monoclinic HfO2 (P21/c), Ba on Hf's site next to Si on Hf's site, charge -2 by DFT-r2SCAN (remark: such values missed their lab check, which had only other elements) → initial-state Hf 4f binding-energy shift from the perfect crystal (one atom 2.9 Å from the defect's centre) -0.23 eV